Calculated properties

compound & symmetry & system & functional & result \\
\hline
trigonal Te & P3121 & interstitial Mg & HSE06 & distance from the Mg atom to its nearest neighbour, Te (charge +2) 2.83 Å; distance from the Mg atom to its nearest neighbour, Te (charge 0) 2.74 Å \\
2H-molybdenum(IV) telluride & - & $\mathrm{Mg_{i}}$ & HSE06 & distance from the Mg atom to its nearest neighbour, Te (charge +2) 2.81 Å; distance from the Mg atom to its nearest neighbour, Te (charge +1) 2.81 Å \\